Calculated properties

Formula  Symmetry  Case  Method  Remark  Result  experiment
Mg2O5Te  No. 63  -  PBEsol  -  mean clamped-ion dielectric constant 3.445; directionally averaged long-wavelength refractive index 1.856  -
geikielite (magnesium titanium trioxide)  -  -3.6% [1-100] uniaxial strain, lateral dimensions fixed  N12  -  mean clamped-ion dielectric constant 4.670; directionally averaged long-wavelength refractive index 2.161  unstrained MgTiO3 (geikielite (hexagonal), R-3): refractive index = 2.19 (mean index)
Br6CsHgY  No. 149  under an applied pressure of 1 GPa  r2SCAN  -  mean clamped-ion dielectric constant 3.294; directionally averaged long-wavelength refractive index 1.815; birefringence Δn (ne − no) -0.126  -
InGaAl4P2Sb4  Cm  -  GAM  doubtful  mean clamped-ion dielectric constant 12.36; directionally averaged long-wavelength refractive index 3.516  -
Br4I2InNaSr2  No. 1  -  PBEsol  -  mean clamped-ion dielectric constant 3.577; directionally averaged long-wavelength refractive index 1.891  -
ordered Hg0.25Zn0.75Se  No. 215  same cell size and shape as HgZn3S4  EV93  -  mean clamped-ion dielectric constant 7.072; directionally averaged long-wavelength refractive index 2.659; birefringence Δn (ne − no) 0.000  -
CsF6NaSe  No. 149  -2% equibiaxial strain in (0001)  r²SCAN+D3(BJ)-ATM  -  mean clamped-ion dielectric constant 2.100; directionally averaged long-wavelength refractive index 1.449; birefringence Δn (ne − no) 0.000  -
BaAlGaO4  P1  -  PBEsol  -  mean clamped-ion dielectric constant 3.256; directionally averaged long-wavelength refractive index 1.804  -